Calculated properties

When La2PtAs in Cmcm is calculated with r2SCAN+rVV10, the La 5d electron count per atom (filled states) is 2.0, the La 4f electron count per atom (filled states) is 0.2, the centroid of the occupied La 4f PDOS (EF = 0) is -2.21 eV, the Pt 5d electron count per atom (filled states) is 9.0, the centroid of the occupied Pt 5d PDOS (EF = 0) is -3.31 eV and the As 4s electron count per atom (filled states) is 1.5. When Ni2PtUO8 in Cmmm is calculated with r2SCAN+U, the calculated band gap is 0.00 eV.